Sr₈Co₃Ru intermetallic (space group #221), using the Sr₈RuIr₃ cell parameters
functional: DFT (PBEsol)
mean nearest-neighbour (NN) spacing: 3.073 angstrom
average distance from the Co site to its 8 nearest neighbors: 3.094 angstrom

BaMgS2O8 (space group R-3)
functional: DFT (PBEsol)
lowest ω_opt(Γ) (< 0 if imaginary): 91.63 cm⁻¹
average ε_∞: 2.805
κ_L perpendicular to c at 300 K: 2.406 W m-1 K-1
polarization-averaged long-wavelength refractive index: 1.675
birefringence (n_e − n_o): -0.034

Ba₂N₂Te (space group #12)
functional: HISS
remark: doubtful
calculated smallest direct gap: 0.600 eV

delafossite CuLaO₂
functional: PBEsol+U
calculated energy gap: 3.11 eV

Ga₂In₂N₃As (space group #25), (010) in-plane biaxial strain of +1.2%
functional: GFN1-xTB (tight binding)
remark: without LO-TO splitting
highest phonon wavenumber at q = 0 (without LO–TO splitting): 431 cm⁻¹

lead manganese oxide PbMn₂O₆ (space group #162)
functional: DFT (PBEsol)
remark: not the ground state
lowest ω_opt(Γ) (< 0 if imaginary): 116.0 cm⁻¹

Al₄InAs₃P₂ (space group #44)
functional: DFT (PBEsol)
remark: doubtful
average ε_∞: 9.829
polarization-averaged long-wavelength refractive index: 3.135

Al₂CO (space group #166)
functional: DD-r²SCANH
calculated energy gap: 2.24 eV